First-principles data

- As4Ga3In2N [R3m]: SG4 (remark: without LO-TO splitting) highest Γ-point phonon frequency 563 1/cm
- Cd3S2Se2Sn [Cmmm]: rev-vdW-DF2 (remark: without LO-TO splitting) highest Γ-point phonon frequency 205 1/cm
- Ag3FO4S [P-43m], at a pressure of 4 GPa: HISS (remark: without LO-TO splitting) highest Γ-point phonon frequency 1153 1/cm
- O4SbY [Cmmm]: DFT (LDA) (remark: without LO-TO splitting) highest Γ-point phonon frequency 753 1/cm
- tin silicide (Sn3Si11) [I-4m2]: DFT (r2SCAN) (remark: without LO-TO splitting) highest Γ-point phonon frequency 480 1/cm
- Be2Cd3S4Se [R3m]: MACE-MPA-0 (machine-learned potential) (remark: without LO-TO splitting) highest Γ-point phonon frequency 584 1/cm
- ordered Hf0.5Zr0.5VSi [I4mm], at the lattice parameters of HfZrNb2Si2: hybrid DFT (HSE06) (remark: without LO-TO splitting) highest Γ-point phonon frequency 332 1/cm
- intermetallic Ca2PdAu [Fm-3m], -1% equibiaxial strain in (110): DFT (r2SCAN) (remark: without LO-TO splitting) highest Γ-point phonon frequency 219 1/cm